Simulation summary

Task: estimate the r2SCAN+rVV10 result for an atomically thin sheet of MnTe2 in P-3m1 (2 layers).
Answer: electronic density of states near the Fermi level (within about 0.2 eV) 0.412 states/eV per atom, DOS spin polarization near E_F 71.30 %, highest spin magnetic moment among all atomic sites 3.696 μB and orbital moment of the most magnetic element 0.061 μB